Compound; Case; Method; Remark; Result
bare alpha-quartz SiO₂ (0001) with bridging-oxygen (siloxane) termination; reaction SiH2(NEt2)2 → SiH2(NEt2)* + NEt2* (dissociative adsorption), simulation cell of area 1.44 nm²; HSE06-D3(BJ)//r2SCAN+rVV10; "r2SCAN+rVV10 missed its lab check on barriers; may be largely strain; the saddle may be that of another motion"; "reaction barrier with respect to the adsorbed initial state 3.75 eV; saddle-point energy relative to the reactant asymptote 3.04 eV; overall activation energy (maximum energy increase from any state to any later state) 3.75 eV"
otherwise H-passivated Si(001)-2×1 surface; "reaction SiH3* → SiH* + H2(g) (elimination from an adsorbed fragment; the group's H leaves with one of its own H atoms) at the two atoms of one dimer (Si-SiH3 and Si-H), surface supercell of 2.36 nm²"; ωB97M-V//r2SCAN+rVV10 with a CCSD(T) cluster correction; not checked against measurements; "Ea,fwd, largest local-minimum-to-saddle rise 2.29 eV; Ea,rev (largest minimum-to-saddle rise) 0.17 eV"
amorphous Si₃N₄ surface with 4.3 F/nm² and 4.3 NH/nm²; "etch step (*N)SiF3 + H(g) → *N• + SiHF3(g) (H• breaking the last Si-N back bond, from the Si side; once the site has reacted with 2 HF), before the step the site Si has bonds of 1.57, 1.58 and 1.58 (to F) and 1.67 Å (to N), of which the 1.67 Å one breaks, 1.16 nm² slab cell"; r2SCAN+rVV10; "this method missed its lab check on barriers; any barrier to the etchant's arrival is left out; its edge-sharing tetrahedra may be unusually reactive; no saddle was found; one patch of a glass that a learned potential made; one site of one small amorphous model; semilocal DFT tends to lower or remove radicals' barriers; the surface is metastable, as it has a lower form"; "activation energy Ea with respect to the adsorbed reactant state 1.19 eV; overall reaction barrier, taken as the greatest climb from any state to a later one on the energy profile including desorption 1.19 eV"